Simulation summary

| Formula | Symmetry | System | Functional | Remark | Result | measured |
|---|---|---|---|---|---|---|
| MnZn2WO6 | R3 | neutral Mn-on-Zn antisite (6-fold site), 40-atom cell | DFT-HSE06 | not the ground state | mean outward NN displacement Δr around the defect 0.039 Å; greatest distance moved by any host atom 0.077 Å | - |
| SnSiC2 | R3m | Al-on-Sn substitution, 1 in 7 | PET-OMat-S (machine-learned potential) | - | substitution energy E_sub -1.5 eV | - |
| TlInF3(010) | C2/m | 4.4 Å film | HISS | - | electron affinity (EA) 2.7 eV | - |
| SrCaAuN(110) | Cmcm | 10.8 Å film | HISS | doubtful: it includes the strain energy of another functional's geometry | surface energy γ 1.1 J m-2 | - |
| FeCo5(10-10) | P-62m | 14.8 Å film | DFT-r2SCAN | - | net spin moment 1.9 μB/atom | - |
| Nb3As2P(010) | Imm2 | 5.1 Å film | DFT-r2SCAN | - | work function φ 4.6 eV | - |
| In2Al4P3Sb3 | P3m1 | - | SOGGA11 | - | calculated occupied-unoccupied gap 0.000 eV | - |
| Sc3TiIr4(110) | P4/mmm | 4.4 Å film | r2SCAN+SOC | - | N(E) within ~0.2 eV of EF 0.568 states/eV per atom | - |
| Nb5W4Al(101) | P4/mmm | 12.7 Å film | r2SCAN+SOC | - | N(E) within ~0.2 eV of EF 0.771 states/eV per atom | - |
| monoclinic silver(I) carbonate | - | Pt-on-Ag substitution, 1 in 12 | DFT-r2SCAN | - | substitution energy E_sub 1.3 eV | - |
| Sc2MnS4 | Fd-3m | neutral Mn-on-Sc antisite defect, 28-atom cell, from the pure elements | r2SCAN+rVV10 | not the ground state | ΔEf 3.7 eV | - |
| ZnIn6SiN8 | P-42m | Sb-on-Si substitution, 1 in 4 | DFT-HSE06 | doubtful: the moment doesn't fit the electron count, so bands are partly filled on this k-mesh | calculated largest energy gap near the Fermi level 0.564 eV; calculated occupied-unoccupied gap 0.000 eV; cell spin magnetic moment 0.502 μB; largest single-site spin moment (m_max) 0.025 μB | - |
| HfZr3Ta4Nb4 | Cm | - | DFT-r2SCAN | - | N(E) within ~0.4 eV of EF 1.257 states/eV per atom; energy relative to the composition-weighted average of HfTaNb and ZrTaNb in their P3m1 forms 0.099 meV per atom | - |
| MgCd2HgSeTe3 | P1 | - | DFT-PBEsol | doubtful: it relaxed to a cell whose proportions differ from the given one's by over 8% | electron effective mass m* 0.05 m₀ | - |
| cadmium diarsenide | I4_122 | Pd-on-Cd substitution, 1 in 16 | DFT-HSE06 | - | calculated largest energy gap near the Fermi level 0.613 eV; calculated occupied-unoccupied gap 0.613 eV | undoped CdAs2 (I4122): band gap 1.0 eV (approximate value, crystalline) |
| ZrBi(101) | P4/nmm | 13.4 Å film | DFT (LDA) | doubtful: it includes the strain energy of another functional's geometry | surface energy γ 1.2 J m-2 | - |